First-principles data

Rb3PS4 (space group Pnma)
functional: HSEsol
magnetic moment: 0.0 μ_B/atom